We ran RPBE on Cu-doped Σ3 (112)[1-10] symmetric tilt grain boundary in bcc Ta (area per solute atom of 0.80 nm²) (remark: the same calculation in r2SCAN missed its lab check) and found that its energy change on moving the solute from a substitutional site in bulk Ta to the most stable segregation site is -0.07 eV.